When the Cs₂UO₄(1 0 0) surface [I4/mmm] (6.6 Å thick film) is calculated with r2SCAN+D3(BJ)-ATM, the electron affinity χ is 2.5 eV.